Calculated properties

Within r²SCAN+D3(BJ), Ca3Fe2O5Br2 in I4/mmm (-4.5% biaxial strain in the (001) plane, other dimensions held) is found to have a calculated band gap of 0.00 eV.

Within hybrid DFT (HSE06), MoWSi4 in P4/nmm (+2% biaxial strain in the (001) plane, other dimensions held) is found to have a calculated band gap of 0.00 eV.

MgSiB4 in Immm was studied in hybrid DFT (HSE06), where its calculated band gap equals 0.00 eV.

TiGeO4 in C2/m (C2/m order with 25% unlike pairs) was studied in HLE17, where its calculated band gap equals 2.77 eV.

FePtF6 in P-31c (no spin) was studied in DFT (r2SCAN), where its calculated band gap equals 0.48 eV.

Within MN12-SX, HfCrRuAl in F-43m (spins parallel) is found to have a calculated band gap of 0.97 eV.

Ti4Mn3Fe in I4/mmm (+1.6% uniaxial strain along [001], other dimensions held) was studied in DFT-PBEsol, where its calculated band gap equals 0.00 eV.

Within DSH, Al2PAs in R3m (-0.8% biaxial strain in the (10-10) plane) is found to have a calculated band gap of 2.14 eV.

anti-K2NiF4-type Ca4Bi2O was studied in hybrid DFT (HSE06), where its calculated band gap equals 1.51 eV.

SrAuBi in P63/mmc (on the lattice of CaAuBi) was studied in hybrid DFT (HSE06), where its calculated band gap equals 0.00 eV.

Sn2BiNbO6 in R3 (+3% uniaxial strain along [11-20]) was studied in mBJ, where its calculated band gap equals 2.25 eV.

HfNb3O8 in R-3m (+2% biaxial strain in the (0001) plane, other dimensions held) was studied in DFT (LDA), where its calculated band gap equals 0.00 eV.